The (100) facet of NbIr (space group Pmma) (20.5 Å film) was studied in rev-vdW-DF2, where its computed energy gap equals 0.0 eV. As measured, bulk NbIr (phase not stated) has a band gap of 0 eV (a metal, no gap). The (010) facet of SrAgAl<sub>2</sub>Si (space group Imm2) (4.4 Å film) was studied in hybrid DFT (HSE06), where its computed energy gap equals 0.0 eV. The (100) facet of Cs<sub>2</sub>SnCl<sub>4</sub>Br<sub>2</sub> (space group I4/mmm) (15.0 Å film) was studied in DFT (r2SCAN), where its computed energy gap equals 2.6 eV. A (11-20) film of NiAuSnSb (about 10 Å thick (on the ordered crystal's own axes), with Ge for the outermost Sn) was studied in HSEsol, where its computed energy gap equals 0.0 eV. WMo<sub>8</sub> (space group I4/mmm) was studied in hybrid DFT (HSE06), where its computed energy gap equals 0.0 eV. PbSnSSe (space group R-3m) was studied in DFT (r2SCAN) (remark: doubtful: the gap is so narrow that the bands may be crossed or inverted), where its computed energy gap equals 0.1 eV. Within PBEsol+DMFT, RuCo<sub>2</sub>Ga<sub>4</sub> (space group I4/mmm) is found to have a computed energy gap of 0.0 eV. Within hybrid DFT (HSE06), Ta<sub>11</sub>NbSe<sub>48</sub>I<sub>4</sub> (space group P2) (remark: doubtful: the cells may differ in a second way, such as a distortion that only some of them made, so their differences needn't come from the stated change) is found to have a computed energy gap of 0.7 eV. Within hybrid DFT (HSE06), the (100) facet of Zr<sub>2</sub>Sb (space group I4/mmm) (4.1 Å film) is found to have a computed energy gap of 0.0 eV. The (110) facet of YSc<sub>2</sub>Ni<sub>3</sub> (space group P4/mmm) (4.5 Å film) was studied in HSE12s, where its computed energy gap equals 0.0 eV. Within hybrid DFT (HSE06), a (001) film of LuSn2 (about 8 Å thick, with Sc for the outermost Lu) is found to have a computed energy gap of 0.0 eV. Cu<sub>2</sub>CdSiTe<sub>4</sub> (space group Aem2) was studied in DFT-PBEsol, where its computed energy gap equals 0.0 eV. Cu<sub>4</sub>In<sub>2</sub>SnSb (space group Pm) was studied in HSEsol+SOC, where its computed energy gap equals 0.0 eV. A nanosheet of HfZrS<sub>3</sub>Se (space group C2/m) (1 layer) was studied in r2SCAN+rVV10, where its computed energy gap equals 1.2 eV. Within hybrid DFT (HSE06), K<sub>2</sub>PdS<sub>2</sub> (space group Immm) is found to have a computed energy gap of 2.2 eV. BiSbV<sub>2</sub>O<sub>8</sub> (space group I-4) was studied in r2SCAN+rVV10, where its computed energy gap equals 1.8 eV.